| Compound | Symmetry | System | Method | Remark | Result |
|---|---|---|---|---|---|
| amorphous InGaZnO_x (In/Ga/Zn molar ratio 1/2/1) | - | Ga atom (bonded to 5 O; 3.95 Å from the defect) at interstitial H (charge -1; as H on metal; nearest metals Zn at 1.6 Å, Ga at 1.8 Å, Ga at 2.6 Å, Ga at 3.2 Å and In at 3.2 Å) | HSE06 on r2SCAN geometries | such values missed their lab check; a learned potential made the glass; usually not the lowest form at this charge; includes a lasting rearrangement of the glass | ⁷¹Ga quadrupolar coupling constant C_Q -18.6 MHz |
| Pd diffusion along the Σ5 (310)[001] symmetric tilt grain boundary in fcc Rh | - | - | GGA-PBEsol | the same calculation in r2SCAN missed its lab check | energy penalty for substitutional occupancy by Pd relative to its most stable state there 0.00 eV; ΔE(Pd_Rh–V_Rh) vs. the lowest-energy Pd configuration there 1.41 eV; interstitial or interstitialcy Pd defect energy, with the most stable Pd state there as zero 1.16 eV |
| 4H-SiC | P63mc | Au on Si's site, 4H polytype, charge -2, spin 1/2, on the hexagonal site of Si, about Cs symmetry, nucleus: Au with 4 C at 2.14 to 2.17 Å, part of the defect and with the most spin | r2SCAN on HSE06 geometries | transition-metal guests' couplings missed their lab check; the orbital term is left out, and may be large | A_iso(¹⁹⁷Au) -56.5 MHz; dipolar part T of the ¹⁹⁷Au hyperfine coupling (A∥ = a_iso + 2T) 19.9 MHz |
| clean (010) face of orthorhombic NiSi (Pnma, shortest axis b) | - | C atom (bonded to H and 2 C, and to Ni of the surface) of intact adsorbed CoCp2, coverage 0.89 per nm² | RPBE ΔSCF on r2SCAN+rVV10 geometries | its lab check passed, but had no case like this; the thin slab distorts; the surface is metastable, as it has a lower form; partly dissociated, with a bond stretched by over 18%; a bond of the surface opens | C 1s binding energy (referenced to the Fermi level, calibrated to one measured line) 284.14 eV |